Calculated properties

With r²SCAN, we obtain for orthorhombic Co5In6 (#71) a worst-axis ρ_0λ of 27.8 ×10⁻¹⁶ Ω m².

Calculations on NiIrO4 (Cmmm) with r2SCAN+U yield an interband contribution to ε_2 at 3 eV of 4.5 and an interband contribution to ε_2 at 5 eV of 3.0.

Calculations on orthorhombic Rb4BaSi3O9 (#40) with r²SCAN yield a ΔE_hull of 0.0 meV atom⁻¹, a cohesive energy (E_coh) of 5.35 eV/atom and a mass density of 4.06 g/cc.

With r2SCAN+rVV10, we obtain for rhombohedral PtBi2Te (#166) a mean Bader charge on platinum atoms of -0.92 e, a mean Bader charge on bismuth atoms of 0.68 e and a mean Bader charge on tellurium atoms of -0.44 e.